Calculated properties

| compound | symmetry | theory | calculated bandgap [eV] |
|---|---|---|---|
| tetragonal silver copper iodide (AgCu2I4) | No. 111 | HSE | 0.00 |